- a-InGaZnO (In:Ga:Zn = 1:3:6), O atom (of a hydroxyl; neighbours Ga at 2.00 Å (which has 5 O), Zn at 2.10 Å (4 O), Zn at 2.15 Å (3 O); H at 0.987 Å; 0.99 Å from the defect) at interstitial H (charge -1; as a hydroxyl; nearest metals Zn at 2.6 Å, Zn at 2.6 Å, Zn at 2.6 Å, Ga at 2.6 Å and Zn at 2.8 Å): r2SCAN ΔSCF (remark: a learned potential made the glass; it may ionize in a larger cell; metals trap two of the electrons, and in HSE06 such forms are almost never as stable as charge +1; includes a lasting rearrangement of the glass; without the cell's charged background, about 0.2 eV higher per unit of positive charge) O 1s BE shift vs. mean O BE of the defect-free film 0.81 eV
- amorphous Ga-Zn-O with Ga:Zn = 1:1, O atom (neighbours Ga at 1.83 Å (which has 4 O), Ga at 1.83 Å (4 O), Zn at 1.95 Å (4 O)), pristine, quenched model 5: r²SCAN (remark: not checked against measurements; a learned potential made the glass) ΔE_B(O 1s, initial state) with respect to the pristine-film O average 0.07 eV
- Si(OH)3-NHSiH3 Si3N4 model cluster at the second transition state of aqueous H3O⁺ hydrolysis of its Si-N bond, 2 further explicit waters, etchant at 1 mol/L, associative path; at this point: Si-N breaks and H transfer: ωB97M-V/SMD//B3LYP-D4 Si-N Wiberg bond order (bond to the leaving group) 0.23, intrinsic atomic orbital partial charge on the central silicon atom 1.90 e, IAO charge on the leaving N -0.97 e
- amorphous In-Ga-O with In:Ga = 1:5, Ga atom (neighbours O at 1.84, 1.85, 1.90 and 1.91 Å; nearest metal Ga at 3.07 Å; 3.9 Å from the defect) at an O vacancy holding one H (charge 0; as H on metal; the missing O was bonded to 1 In and 2 Ga; nearest metals Ga at 1.8 Å, Ga at 2.2 Å, In at 2.2 Å, Ga at 2.9 Å and Ga at 3.3 Å): LAK on r2SCAN geometries (remark: a learned potential made the glass; it may ionize in a larger cell; this form is never the stable one in HSE06) local s spin magnetization inside the PAW sphere 0.005 electrons, p contribution to the atom's net spin in its projector augmented-wave (PAW) sphere 0.005 electrons, spin-up minus spin-down d occupation in the atom's PAW sphere 0.007 electrons
- monoclinic hafnium oxide, osmium dopant on a hafnium site (Os_Hf), charge 0, spin 1, about C1 symmetry, nucleus: O with 1 Os at 1.98 Å and 2 Hf at 2.07 to 2.09 Å, 1.98 Å from the atom with the most spin: r2SCAN on HSE06 geometries (remark: in a test radical the isotropic part was over 25% off the all-electron value) ¹⁷O isotropic hyperfine coupling constant -4.26 MHz, anisotropic ¹⁷O hyperfine coupling constant b (A∥ = a + 2b) -3.85 MHz
- gaseous Rh(iPr-amd)(CO), name: carbonyl(N,N'-diisopropylacetamidinato)rhodium: G0W0@ωB97X-D3(BJ)//ωB97X-D3(BJ) (remark: not checked against measurements) binding energy of occupied level 13, counted from the highest, with levels of like energy grouped 13.7 eV, binding energy of occupied level 14, counted from the highest, with levels of like energy grouped 14.3 eV, binding energy of occupied level 15, counted from the highest, with levels of like energy grouped 14.7 eV, binding energy of occupied level 16, counted from the highest, with levels of like energy grouped 15.0 eV, binding energy of occupied level 17, counted from the highest, with levels of like energy grouped 15.0 eV, binding energy of occupied level 18, counted from the highest, with levels of like energy grouped 15.2 eV
- HCOO on Mo(321) precovered with 1.2 ethylbenzene molecules per nm², 1.67 nm² cell, PhEt: ethylbenzene: rev-vdW-DF2 q_Bader(ads) -0.73 e, change in surface work function after adsorption 0.02 eV, highest harmonic wavenumber of the adsorbate 2952 cm⁻¹
- (2×1) Si(100) with H on every dimer atom, one each, etch step Cl(g) → Cl (on its neighbour Si), with the surface's Si-Si parted (the first reaction of Cl• near the Si-Si back bond of (*Si)2(*SiH)SiCl), lateral cell area of 1.18 nm²: RPBE//r2SCAN+rVV10 (remark: r2SCAN+rVV10 missed its lab check on barriers; a barrierless path may exist; another bond may react more easily; its electronic state is in doubt; semilocal DFT tends to lower or remove radicals' barriers; the etchant has already bound at the start; the path was followed in a higher electronic state; the saddle may be that of another motion) activation energy from the initial state 0.10 eV
- reaction Ru(dmbd)(CO)3* → Ru(dmbd)(CO)2* + CO* on Ru(0001) precovered with 3.8 CO per nm², 1.59 nm² cell, dmbd: 2,3-dimethylbutadiene: rev-vdW-DF2 (remark: this method missed its lab check on clean surfaces' barriers; a ligand is bound by another atom than usual; an adsorbed state may be short-lived) activation energy from the adsorbed reactant 0.33 eV
- Al2O3 layer on the (0001) surface of GaN, O atom (bonded to 1 H at 0.99 Å and 2 Al at 1.86 to 1.87 Å; bonded to the added H; 1.3 Å into the amorphous Al2O3 from the interface at the N face (000-1) of GaN) at interstitial H (charge +1; 2.1 Å into the amorphous Al2O3 from the interface at the N face (000-1) of GaN) in a stack: HSE06 ΔSCF (remark: atoms' shifts narrowly missed their lab check; one small model of the interface; the glass has partly ordered; includes a wider rearrangement of the stack) oxygen 1s binding energy minus its average over the interior of the amorphous Al2O3 lacking the defect 2.00 eV
- PtAl2 (Fm-3m), Ga migration by the vacancy mechanism, on Al's site, paired with a vacancy of Al: r²SCAN (remark: this method missed its lab check) diffusion activation energy at constant vacancy concentration 0.97 eV
- rhombohedral barium titanate, niobium dopant on a titanium site (Nb_Ti): r²SCAN nearest-neighbour Nb–O distance, charge state +1 1.94 angstrom, niobium displacement from the lattice site in the +1 charge state 0.08 angstrom, nearest-neighbour Nb–O distance, charge state 0 1.95 angstrom, niobium displacement from the lattice site in the 0 charge state 0.10 angstrom
- the aqueous cleavage of the Si-Si bond of SiH(SiH3)2-SiH3 (a cluster model of silicon) by F⁻, 6 further explicit waters, etchant at 1 mol/L, direct path with no adduct: ωB97M-V/SMD//B3LYP-D4 (remark: this method missed its lab check) electronic energy of the reactant complex relative to the isolated reactants -34.0 kJ mol⁻¹, relative electronic energy of the bond-cleaved intermediate with a new group on the central atom (separated reactants as zero) 49.0 kJ mol⁻¹, electronic energy of the second transition state relative to the separated reactants (Si-O forms and 2 H transfers) 77.8 kJ/mol, electronic energy ΔE of the product complex referenced to the free reactants -63.4 kJ mol⁻¹
- hydroxylated α-Al2O3(0001) termination with 15.3 μ-OH/nm², Cl atom (bonded to Nb; accepting an H bond from O; one of 5 alike) of intact adsorbed NbCl5, coverage = 0.73/nm2: HSE06 ΔSCF on r2SCAN+rVV10 geometries (remark: not checked against measurements; a bond of the surface opens) Cl 2p3/2 chemical shift referenced to gas-phase NbCl5, mean of 5 Cl bonded to Nb -2.74 eV
- the reaction WO(CH3)Cl3* + H* → WOCl3* + CH4* on W(110): r2SCAN+rVV10//rev-vdW-DF2 (remark: this method puts whole depositions too far uphill) ΔE_rxn (species adsorbed separately) -0.02 eV
- 3-atom iron cluster on the bare (110) surface of rutile TiO2, lowest-energy 2D structure, lying flat: r2SCAN+rVV10 (remark: depends on the slab's thickness) smallest Fe-Fe separation within the cluster 2.35 angstrom, closest contact with a surface O atom 1.99 angstrom, net Bader charge of the cluster 1.73 e, Hirshfeld-partitioned net spin moment on the supported cluster 9.7 Bohr magnetons, cluster/support interaction energy with the isolated cluster kept at its adsorbed geometry (positive for attraction) 5.71 eV
- Ti2CN (I41/amd, No. 141), iron dopant on a titanium site (Fe_Ti), ordered alloy: r²SCAN (remark: not checked against measurements) solution energy of Fe relative to bulk Fe and bulk Ti 4.05 eV
- intermediate of the gas-phase silylation Ti(N(CH3)2)4 + SiH2Cl2 → Ti(N(CH3)2)3(SiHCl2) + HN(CH3)2, singlet electronic state, Ti still bonded to N and H newly bonded to N, no other reacting bonds present: PW6B95-D3(BJ)//ωB97X-D3(BJ) (remark: not checked against measurements) enthalpy relative to the separated reactants at 298 K 57.5 kJ mol⁻¹
- α-cristobalite SiO2(101) with a single-silanol density of 4.9 nm⁻², band of the symmetric C-H stretch of CH3 bonded to C (one mode per cell) at the reacting site after the step O-SiMe3* + ZnEt2 → O-ZnEt* + SiMe3Et (earlier: SiMe3(NMe2) binds at O-H and loses NMe2 as HNMe2), lateral cell size 1.6 nm²: GGA-PBEsol (remark: such values missed their lab check in r2SCAN+rVV10; the product may have lower forms) vibrational frequency in the harmonic approximation 2939 cm⁻¹
- a-InGaZnO (In:Ga:Zn = 3:2:1), In atom (with a share of the trapped electrons; neighbours O at 2.10, 2.28 and 2.33 Å; H at 1.86 Å; nearest metal Ga at 2.60 Å; 1.84 Å from the defect) at an O vacancy with one H 2.3 Å away (charge -1; as H on metal; the missing O was bonded to 2 In and 2 Ga; the metals nearest to the vacant site are In at 1.8 Å, Ga at 2.2 Å, In at 2.4 Å, Ga at 2.4 Å and In at 2.8 Å): HSE06 on r2SCAN geometries (remark: such values missed their lab check, which had only other elements; a learned potential made the glass; metals trap two of the electrons, and in HSE06 such forms are almost never as stable as charge +1) quadrupole coupling constant C_Q of ¹¹⁵In -397 MHz, η_Q 0.40
- MgZnO2 (Pmc21, No. 26), scandium dopant on a zinc site (Sc_Zn), chemically ordered alloy, elemental reservoirs (Δμ_i = 0 for all species): HSE (remark: a hybrid suits this metal reservoir poorly; not checked against measurements) defect formation energy E^f for a mid-gap Fermi level -5.20 eV, preferred defect charge q with the electron chemical potential at mid-gap 1 e, defect formation energy of the +1 charge state for E_F at the valence band edge -7.13 eV
- gaseous Ga(NMe2)3, name: tris(dimethylamido)gallium: G0W0@ωB97X-D3(BJ)//ωB97X-D3(BJ) (remark: not checked against measurements) binding energy of occupied level 8, counted from the highest, with levels of like energy grouped 15.2 eV, binding energy of occupied level 9, counted from the highest, with levels of like energy grouped 15.7 eV, binding energy of occupied level 10, counted from the highest, with levels of like energy grouped 16.7 eV, binding energy of occupied level 11, counted from the highest, with levels of like energy grouped 19.7 eV, binding energy of occupied level 12, counted from the highest, with levels of like energy grouped 20.2 eV, binding energy of occupied level 13, counted from the highest, with levels of like energy grouped 22.5 eV
- MgF2(110), top Mg atom (originally bonded to 5 F) carrying 2 C2H5 (the surface has 2 F fewer), 1.58 nm² cell: r2SCAN+rVV10 Bader partial charge on the magnesium atom 1.75 e, total Bader charge of the ligands -1.60 e, Δz of the Mg atom (positive outward) 0.12 angstrom, length of the shortest bond between Mg and a surface atom 1.98 angstrom, CN of Mg to the surface (remaining bonds, excluding ligands) 3
- monoclinic zirconia, nitrogen–scandium defect pair (N_O–Sc_Zr), most stable geometry for each charge state: DD-r2SCAN (remark: the pair may not be bound; not checked against measurements) charge-state -2 relaxation volume, Fermi level pinned to the valence band edge 5.3 Å³, charge-state -2 relaxation volume, Fermi level pinned to the conduction band edge 4.7 Å³, ∂E^f/∂ε_biax, (001) plane, tensile ε > 0, q = -2, E_F = VBM -99 meV/%, ∂E_form/∂ε for [100] uniaxial loading with free lateral relaxation, tensile strain positive, charge -2, Fermi energy at the VBM -110 meV/%